Simulation summary

According to ωB97M-V/SMD//B3LYP-D4 with no outer waters, the aqueous equilibrium [Cu(C2H7NO)(H2O)2]⁺ + C2H7NO ⇌ [Cu(C2H7NO)2]⁺ + 2 H2O (ligand, in any protonation state: ethanolamine) (remark: this method missed its lab check; the method's mean absolute error on like measurements is 8.1 log units) has a log10 of the binding constant at 25 °C of 8.1 and a standard Gibbs energy of reaction at 25 °C of -46.0 kJ/mol.
According to LAK ΔSCF on r²SCAN geometries, an In atom (neighbours O at 2.09, 2.18, 2.22, 2.27 and 2.43 Å; H at 1.80 Å; nearest metal In at 3.08 Å; 1.8 Å from the defect) at an O vacancy holding two H (charge +2; as one H on metal and a hydroxyl; the missing O was bonded to 3 In; nearest metals In at 2.1 Å, In at 2.5 Å, Zn at 2.8 Å, In at 2.9 Å and Zn at 3.4 Å) in amorphous In-Ga-Zn oxide (In:Ga:Zn = 4:2:3) (remark: not checked against measurements; a learned potential made the glass; without the cell's charged background, about 0.2 eV higher per unit of positive charge) has a core-level In 3d binding-energy shift (relative to its element's mean in the defect-free film) of 0.08 eV.
According to DFT (PBEsol), the band of the bend of OH bonded to two Hf (mixed with the bend of CH bonded to two C; the higher in wavenumber of 2 such; one mode per cell) at the reacting site after the step OH* + aniline → NHPh* + H2O on hydroxylated monoclinic HfO2(-111), with 2.3 terminal OH and 2.3 bridging OH per nm² (1.3 nm² cell) (remark: such values missed their lab check in r2SCAN+rVV10; the product may have lower forms) has a harmonic wavenumber of 924 cm-1.
At the r²SCAN with HSE06 band edges level, Mo_B in Al7 B1 N8 (Cm) (ordered structure, atoms exchanged with the bulk elements) (remark: not checked against measurements) shows a formation energy with Fermi level in mid gap of 1.46 eV and a most stable charge with Fermi level in mid gap of 1 e.
At the ωB97M-V//r²SCAN+rVV10 level, the etch reaction LaF3(s) + 3 CH3OH(g) → La(OCH3)3(g) + 3 HF(g) of bulk crystalline LaF3 (P-3c1) (remark: only r2SCAN+rVV10 has a lab check's verdict) shows an overall reaction energy per atom removed of 6.70 eV.
At the DFT (r2SCAN) level, an O atom (bonded to 4 In; 3.74 Å from the defect) at an O vacancy (charge +2; the missing O was bonded to 4 In; nearest metals In at 2.0 Å, In at 2.4 Å, In at 2.5 Å, In at 2.7 Å and In at 3.2 Å) in In2O3 in the amorphous state (remark: not checked against measurements; a learned potential made the glass; includes a lasting rearrangement of the glass; without the cell's charged background, about 0.2 eV higher per unit of positive charge; with the core hole its sign may differ) shows an initial-state O 1s binding-energy shift (relative to its element's mean in the defect-free film) of 0.13 eV and an initial-state O 1s binding-energy shift (relative to the same atom without the defect) of 0.27 eV.
According to r²SCAN+rVV10, polar orthorhombic (Pca21) HfO2 with Si on 3.12% of the cation sites and uncompensated vacancies on 3.12% of the O sites (stress-free, one quasi-random Hf31SiO62 cell) (remark: not checked against measurements) has a computed band gap (counting any defect levels) of 1.5 eV.
According to ωB97M-V//r²SCAN+rVV10, NEt3 adsorbed on hydroxylated anatase TiO2(001), with 4.7 terminal OH per nm² (molecular adsorbate, areal density 0.78 nm⁻²) (remark: not checked against measurements; the real surface's reconstruction is left out; at best metastable, as a reacted form is lower in r2SCAN+rVV10) has an adsorption energy (negative if bound) of -1.05 eV.
At the r²SCAN+rVV10 level, the etch step (*O)3Si(CH3) + HCl(g) → (*O)2SiCl(CH3) + *OH (HCl breaking the Si-O back bond) on amorphous SiO2 with 4.1 Si-CH3 per nm² (at the Si that starts bonded to O at 1.62, O at 1.64, O at 1.67 and C at 1.85 Å, whose 1.62 Å bond breaks, 1.45 nm² cell) (remark: may include the release of crowding strain; one patch of a glass that a learned potential made; one site of one small amorphous model; charges from the smooth valence density) shows a total Bader charge of the atoms that came from the gas (with the products adsorbed) of -0.10 e.
According to DFT (r2SCAN), P on C's site next to a vacancy of C in 4H-SiC (P63mc) (4H polytype, charge -1, on the C site with 4 Si at 1.88 to 1.90 Å) (remark: such values missed their lab check; the frozen core may make Si's shifts 10 to 20% too large) has an initial-state Si 2p binding-energy shift from the perfect crystal (one atom 4.6 Å from the defect's centre, the higher in value of 2 sorts there) of -0.60 eV.
According to ωB97X-D3(BJ), gaseous InCl3(OMe2) (name: trichloro(dimethyl ether)indium) has a shortest In-Cl distance (center to ligand) of 2.309 Å, a longest In-Cl distance (center to ligand) of 2.320 Å, a In-O distance of 2.237 Å, a smallest Cl-In-Cl angle of 117 degrees, a largest Cl-In-Cl angle of 120 degrees and a smallest Cl-In-O angle of 95 degrees.
At the r²SCAN + SOC level, B2 MgAg (Pm-3m) (remark: not checked against measurements) shows a product ρλ of resistivity and mean free path (constant mean free path) of 9.28 ×10⁻¹⁶ Ω m².